First-principles data

crystal, space group, method, shear modulus [GPa], Young's modulus [GPa]
Bi1 Ga1 Mn2 Te4 Zn2, "R3m, No. 160", r2SCAN+rVV10, 18, 48